First-principles data

Crystal	Case	Method	⟨Z*⟩ of Ba [e]	⟨Z*⟩ of Hf [e]	⟨Z*⟩ of Zr [e]	⟨Z*⟩ of O [e]
monoclinic (P21/c) Hf0.5Zr0.5O2 with Ba on 3.12% of the cation sites and compensating vacancies on 1.56% of the O sites	clamped to the polar phase's (001) plane at +1% biaxial strain, in its own lowest orientation, one quasi-random Zr16Hf15BaO63 cell	r²SCAN+rVV10	2.87	5.17	5.23	-2.60